Computed values

Calculations on a neutral vacancy on the Ge sublattice (V_Ge) (next to 1 Ge and 3 Si) in orthorhombic Ge₃Si₅ [#35] (supercell size: 32 atoms) with optB86b-vdW yield a theoretical E_LUMO − E_HOMO of 0.000 eV.
Calculations on substitutional N (N_C) (site 1 of 2) in graphite (carbon) [#194] (with 3.57% nitrogen) with DFT (r2SCAN) yield a theoretical E_LUMO − E_HOMO of 0.000 eV.